a-SiO2 surface with OH coverage of 4.1 nm⁻², etch step (*O)SiF3 + MeOH(g) → *OH + SiF3(OCH3)(g) (MeOH breaking the last Si-O back bond; once the site has reacted with 2 HF), at the Si that starts bonded to F at 1.56, F at 1.57, F at 1.57 and O at 1.60 Å, whose 1.60 Å bond breaks, 1.45 nm² cell by r²SCAN+rVV10 (remark: one patch of a glass that a learned potential made; one site of one small amorphous model; the surface is metastable, as it has a lower form) → zero-point correction to the activation barrier (from the adsorbed state) -0.15 eV, zero-point correction to the transition-state energy (relative to the separated reactants) -0.05 eV, zero-point correction to the adsorption energy before reaction 0.1 eV, zero-point correction to the reaction energy (from the separated reactants to the separated products) 0.02 eV
H-covered 4H-SiC(0001) with bilayer steps, reaction SiCl2(g) + H* → SiHCl2* (insertion in a surface bond) at a surface C atom at a step's edge, 2.62 nm² cell by r²SCAN+rVV10 → zero-point correction to the activation barrier (from the adsorbed state) -0.09 eV, zero-point correction to the transition-state energy (relative to the separated reactants) -0.07 eV, zero-point correction to the adsorption energy before reaction 0.02 eV, zero-point correction to the reaction energy (from the separated reactants to the product) 0.02 eV
Cl/Si(001)-(2×1) with ε∥ = +1.5%, reaction H2(g) + Cl* → H* + HCl(g) (exchange with a surface group; the two bonds swap partners) at a surface Si atom, 2.44 nm² cell by r²SCAN+rVV10 → zero-point correction to the activation barrier (from the adsorbed state) 0.05 eV, zero-point correction to the transition-state energy (relative to the separated reactants) 0.08 eV, zero-point correction to the adsorption energy before reaction 0.03 eV, zero-point correction to the reaction energy (from the separated reactants to the separated products) 0.08 eV
chlorinated monoclinic HfO2(-111) at 2.3 terminal plus 6.9 bridging Cl per nm², etch step *HfCl2 + HCl(g) → *HfCl2-Cl + H (on 1 O) (HCl splitting its H-Cl bond), at a site where one Hf atom starts bonded to O at 1.98, O at 2.03, O at 2.06, O at 2.17, O at 2.31, Cl at 2.42, Cl at 2.73 Å, 1.31 nm² cell by r²SCAN+rVV10 (remark: includes the strain of a crowded layer) → zero-point correction to the activation barrier (from the adsorbed state) -0.03 eV, zero-point correction to the transition-state energy (relative to the separated reactants) 0.01 eV, zero-point correction to the adsorption energy before reaction 0.04 eV, zero-point correction to the reaction energy (from the separated reactants to the product) 0.15 eV